DFT results

BiYRb₂S₄ in P2/m / PET-OMAD-S (machine-learned potential) / volume: 27.2 Å³ per atom
CuZn₃S₄ in P-43m, under uniaxial strain of +1% in the [111] direction / SevenNet-0 (machine-learned potential) / energy relative to the unstrained cell: 0.597 meV/atom / uniaxial stress, positive in tension: 0.975 GPa
In3Te4 in R-3m, +3% uniaxial strain along [0001], other dimensions held / rVV10 / calculated band gap: 0.00 eV
C₆H₈N₂O₂S in P2₁/c / HISS / calculated smallest direct gap: 4.474 eV
SnPbK₂GeSe₄ in Cm / CAM-B3LYP / calculated smallest direct gap: 4.104 eV / median energy of the optical transitions: 7.228 eV
gray As in R-3m, under uniaxial strain of +2% in the [1-100] direction / rVV10 / lowest optical phonon at the zone centre (negative if imaginary): 164.9 cm⁻¹
WCa₂SeO₈ in P2/c, under uniaxial strain of +2.25% in the [100] direction / N12-SX / calculated band gap: 5.95 eV
In3Al2PSb4 in C2 / MACE-MPA-0+D3(BJ) (machine-learned potential) / elastic Debye temperature: 221.1 K
Ti₄Ag in R-3m, constrained to the AgAl₄ lattice / r²SCAN+D3(BJ) / density of states within about 0.2 eV of the Fermi level: 1.147 states/eV per atom
CuAg₂NTe₄ in P-42₁m / WC (remark: doubtful: it includes the strain energy of another functional's geometry) / energy relative to the I-4 order: 4.653 meV/atom
ZnTl₂F₄ in I4/mmm / BLYP / hole mass (harmonic mean over directions): 1.753 m_e
Co₃CrV₄ in P4/mmm / PET-OMat-S (machine-learned potential) / shear modulus (Hill average): 70.24 GPa / Young's modulus (Hill average): 188.4 GPa / elastic constant C11: 275.2 GPa / elastic constant C12: 150.8 GPa / elastic constant C13: 164.5 GPa / elastic constant C33: 268.4 GPa
InZnAsSe in R3m / WC / formation energy: -0.39 eV per atom
ordered NbTe₀.₂₅S₁.₇₅ in P3m1, shear strain of +3.38% between the [11-20] and [0001] directions / SCAN+rVV10 / density of states within about 0.4 eV of the Fermi level: 0.517 states/eV per atom
PbF₄ in C2/c / r²SCAN+D3(BJ) / formation energy: -2.06 eV per atom; vs lab value: PbF4 (I4/mmm): formation enthalpy -930 kJ/mol, or -1.93 eV/atom (298 K)
ZnKRbTe in F-43m, constrained to the RbKHgTe lattice / DFT-r2SCAN / elastic constant C44: 10.50 GPa / Poisson's ratio (Hill average): 0.252 / longitudinal speed of sound in a polycrystal: 2.699 km/s / transverse speed of sound in a polycrystal: 1.553 km/s / elastic Debye temperature: 152.8 K
Mn₂Ni₅Sb in I4/mmm / DFT (LDA) / density of states within about 0.2 eV of the Fermi level: 0.695 states/eV per atom / largest spin moment on one atom: 2.897 μB
MnNa₂F₆ in P-31m, in the ferromagnetic phase / DFT-PBEsol / formation energy: -2.60 eV per atom
Sn₂Li₂YCa in P-3m1 / DFT-HSE06 / volume: 24.4 Å³ per atom
ZnRuBa₂O₆ in Fm-3m / DFT-HSE06 (remark: not the ground state) / magnetic moment: 0.20 μB per atom
B1 ZnSe / DFT-r2SCAN / density of states within about 0.2 eV of the Fermi level: 0.268 states/eV per atom / mean Fermi velocity: 4.253 10⁵ m/s
CoNiSi2 in P21/m / optB88-vdW / density of states within about 0.2 eV of the Fermi level: 0.370 states/eV per atom / spin polarisation near the Fermi level: -26.64 % / largest spin moment on one atom: 0.328 μB
AlCaF₆ in Fm-3m / DFT-PBEsol / density of states within about 0.2 eV of the Fermi level: 1.375 states/eV per atom
paramelaconite (Cu₄O₃), under uniaxial strain of +1.5% in the [100] direction / PBEsol+DMFT / largest lasting moment of a d shell in the paramagnet: 0.845 μB / largest instantaneous moment of a d shell: 0.947 μB
Ba2MgAgAl4 in C2/m / r²SCAN+SOC / density of states within about 0.2 eV of the Fermi level: 0.591 states/eV per atom
Pd₅FeSb in P4/mmm / AM05 / magnetic moment: 0.00 μB per atom
W₂InCuS₈ in C2/c / vdW-DF2 / calculated smallest direct gap: 0.569 eV
α-Y₂Si₂O₇ in P-1, under uniaxial strain of +1% in the [001] direction / DFT-PBEsol / calculated band gap: 4.75 eV
LiBSe2 in I-42d, -0.5% uniaxial strain along [001] / MACE-MPA-0 (machine-learned potential) / volume: 18.1 Å³ per atom
SnBa₂Te₃ in C2/c, (001) in-plane biaxial strain of -1.5% / DFT-PBEsol (remark: doubtful) / electron effective mass: 0.52 electron masses
SnPbZnMgTe₄ in P2/m / AM05 / calculated band gap: 0.00 eV
SnCuNi₂ in Fm-3m, pressurized to 4 GPa / DFT-r2SCAN / density of states within about 0.2 eV of the Fermi level: 0.504 states/eV per atom / mean Fermi velocity: 6.624 10⁵ m/s